| Compound | Space group | System | Theory | Remark | Result |
|---|---|---|---|---|---|
| monoclinic In$_{4}$TeS | C2/m | - | r2SCAN meta-GGA | - | density of states within about 0.4 eV of the Fermi energy 0.285 states/eV per atom |
| Ti5VN3 | Cmmm | - | r2SCAN meta-GGA | - | density of states within about 0.4 eV of the Fermi energy 0.514 states/eV per atom |
| hexagonal ZnCu$_{3}$Mg$_{2}$ | P6$_{3}$/mmc | neutral antisite Zn on the Cu sublattice (Zn$_{\mathrm{Cu}}$), periodic cell with 36 atoms | HISS | - | density of states within about 0.4 eV of the Fermi energy 0.269 states/eV per atom |
| HfIrCuAl | F-43m | - | HSE06 hybrid DFT | - | density of states within about 0.4 eV of the Fermi energy 0.492 states/eV per atom |
| monoclinic MoW$_{2}$Nb$_{8}$ | C2/m | - | r2SCAN meta-GGA | - | density of states within about 0.4 eV of the Fermi energy 0.963 states/eV per atom |
| tetragonal Rh$_{6}$VTa | P4/mmm | Ta-site Hf (Hf$_{\mathrm{Ta}}$), on 1 of 4 sublattice sites | DFT (PBEsol) | - | density of states within about 0.4 eV of the Fermi energy 0.660 states/eV per atom |
| tetragonal Cu$_{3}$Ag | P4/mmm | neutral Cu-site vacancy (V$_{\mathrm{Cu}}$) (next to 12 Cu), periodic cell with 32 atoms | optB86b-vdW | - | density of states within about 0.4 eV of the Fermi energy 0.291 states/eV per atom |
| BaCaCuO3 | P-1 | K substituting for Ba, 1 in 6 | HISS | - | density of states within about 0.4 eV of the Fermi energy 0.077 states/eV per atom |
| tetragonal AgLi$_{2}$Y$_{2}$La | I4mm | - | DFT (PBEsol) | - | density of states within about 0.4 eV of the Fermi energy 1.145 states/eV per atom; mixing energy relative to LaY$_{2}$Ag$_{3}$ and LaY$_{2}$Li$_{3}$ in the P4/mmm structure -18.51 meV atom⁻¹ |
| cubic SnNiBa | P2$_{1}$3 | - | optB86b-vdW | - | density of states within about 0.4 eV of the Fermi energy 0.458 states/eV per atom |
| rhombohedral Cr$_{9}$WMo$_{3}$ | R3m | - | DFT (PBEsol) | - | density of states within about 0.4 eV of the Fermi energy 1.166 states/eV per atom; mixing energy relative to W$_{4}$Cr$_{9}$ and Mo$_{4}$Cr$_{9}$ in the R$\bar{3}$m structure 1.250 meV atom⁻¹ |
| Sr2NiRu3Ge4 | C222 | - | DFT (PBEsol) | doubtful: it relaxed to a cell whose proportions differ from the given one's by over 8% | density of states within about 0.4 eV of the Fermi energy 0.505 states/eV per atom; G$_{VRH}$ 54.78 GPa; Young's modulus (Voigt–Reuss–Hill average) 137.1 GPa; highest phonon frequency at q = 0 for the cell used in the calculation 285.5 1/cm; mixing energy relative to SrRu$_{2}$Ge$_{2}$ and SrNi$_{2}$Ge$_{2}$ in the I4/mmm structure -9.027 meV atom⁻¹; ν$_{VRH}$ 0.251 |
| orthorhombic Sn$_{2}$Hg$_{4}$SiGeAs$_{8}$ | Amm2 | - | HSE06 hybrid DFT | - | density of states within about 0.4 eV of the Fermi energy 0.075 states/eV per atom |
| tetragonal Ga$_{3}$Ag$_{4}$MgSr$_{2}$ | P$\bar{4}$m2 | neutral native Ga interstitial (Ga$_{\mathrm{i}}$), periodic cell with 30 atoms | r2SCAN meta-GGA | - | density of states within about 0.4 eV of the Fermi energy 0.446 states/eV per atom |
| monoclinic Sn$_{3}$TaS$_{4}$Se$_{4}$ | P2/m | S-site Te (Te$_{\mathrm{S}}$) (next to 2 Sn and 1 Ta), on 1 of 8 sublattice sites | HISS | - | density of states within about 0.4 eV of the Fermi energy 0.157 states/eV per atom |
| monoclinic Ag$_{4}$Zn$_{4}$Pt | Cm | - | DFT (PBEsol) | doubtful: the cells may differ in a second way, such as a distortion that only some of them made, so their differences needn't come from the stated change | density of states within about 0.4 eV of the Fermi energy 0.278 states/eV per atom |
| tetragonal Al$_{9}$Cu$_{2}$Ir | P4/mmm | - | DFT-LDA | - | density of states within about 0.4 eV of the Fermi energy 0.332 states/eV per atom |
| cubic SnPtHf$_{6}$ | Pm$\bar{3}$ | Pt-site Ag (Ag$_{\mathrm{Pt}}$), on 1 of 4 sublattice sites | DFT (PBEsol) | - | density of states within about 0.4 eV of the Fermi energy 0.911 states/eV per atom |
| ZrTiSe4 | P2/m | Ge substituting for Se (next to 2 Ti and 1 Zr), 1 in 16 | optPBE-vdW | - | density of states within about 0.4 eV of the Fermi energy 0.422 states/eV per atom |
| monoclinic IrY$_{2}$Si$_{2}$ | C2/m | Si-site Ge (Ge$_{\mathrm{Si}}$) (next to 1 Ir, 1 Si and 7 Y), on 1 of 12 sublattice sites | r²SCAN+rVV10 | doubtful: the average over energy may be far from the value at the Fermi level itself, and can even change the other way | density of states within about 0.4 eV of the Fermi energy 0.546 states/eV per atom |
| As8Te3 | C2/m | neutral As vacancy (site 3 of 4), 33-atom cell | rev-vdW-DF2 | - | density of states within about 0.4 eV of the Fermi energy 0.383 states/eV per atom |
| trigonal SnV$_{2}$O$_{6}$ | P$\bar{3}$1m | neutral vanadium-site vacancy (v$_{\mathrm{V}}$), periodic cell with 27 atoms | AM05 | - | density of states within about 0.4 eV of the Fermi energy 0.360 states/eV per atom; total spin moment per cell 0.006 μB; largest single-site spin moment (m$_{max}$) 0.002 μB |
| tetragonal Ag$_{2}$Pd$_{9}$Mo | P4/mmm | Pd-site Pt (Pt$_{\mathrm{Pd}}$) (site 1 of 4), on 1 of 18 sublattice sites | vdW-DF3-opt1 | - | density of states within about 0.4 eV of the Fermi energy 1.010 states/eV per atom |
| rhombohedral Zr$_{4}$Hf$_{3}$N$_{7}$ | R3 | N-site Cl (Cl$_{\mathrm{N}}$) (site 2 of 3), on 1 of 14 sublattice sites | r²SCAN-L | - | density of states within about 0.4 eV of the Fermi energy 0.348 states/eV per atom |
| tetragonal RhRuSr$_{2}$Si$_{2}$ | P$\bar{4}$m2 | - | r2SCAN meta-GGA | doubtful: it relaxed to a cell whose proportions differ from the given one's by over 8% | density of states within about 0.4 eV of the Fermi energy 0.510 states/eV per atom; G$_{VRH}$ 31.10 GPa; Young's modulus (Voigt–Reuss–Hill average) 72.66 GPa; single-crystal elastic constant C11 148.2 GPa; single-crystal elastic constant C12 42.62 GPa; single-crystal elastic constant C13 13.69 GPa |
| Sr2Zn4Ga3Ge | C222 | - | HSE06 hybrid DFT | - | density of states within about 0.4 eV of the Fermi energy 0.304 states/eV per atom |
| hexagonal MoPdP$_{2}$ | P6$_{3}$/mmc | neutral Pd-site vacancy (V$_{\mathrm{Pd}}$), periodic cell with 32 atoms | DFT (PBEsol) | - | density of states within about 0.4 eV of the Fermi energy 0.375 states/eV per atom |
| MgV2O4 | I41/amd | Bi substituting for Mg, 1 in 4 | r2SCAN meta-GGA | not the ground state | density of states within about 0.4 eV of the Fermi energy 0.379 states/eV per atom; degree of spin polarisation around E$_{F}$ 99.95 %; total spin moment per cell 17 μB; largest single-site spin moment (m$_{max}$) 1.815 μB |
| trigonal SnCu$_{2}$SrSb$_{2}$ | P$\bar{3}$m1 | Sb-site Ge (Ge$_{\mathrm{Sb}}$), on 1 of 8 sublattice sites | r²SCAN+SOC | - | density of states within about 0.4 eV of the Fermi energy 0.226 states/eV per atom |
| rhombohedral Sc$_{8}$As$_{3}$Te$_{4}$S | R$\bar{3}$m | neutral H in an interstitial position (H$_{\mathrm{i}}$), periodic cell with 32 atoms | r2SCAN meta-GGA | - | density of states within about 0.4 eV of the Fermi energy 0.433 states/eV per atom |
| monoclinic Pt$_{3}$Nb$_{2}$ | C2/m | Pt-site Fe (Fe$_{\mathrm{Pt}}$) (next to 8 Nb and 4 Pt), on 1 of 21 sublattice sites | N12 | - | density of states within about 0.4 eV of the Fermi energy 0.721 states/eV per atom |
| Nb3WV2C6 | Pm | neutral Nb vacancy (site 2 of 3), 24-atom cell | r²SCAN+D3(BJ)+SOC | - | density of states within about 0.4 eV of the Fermi energy 0.367 states/eV per atom |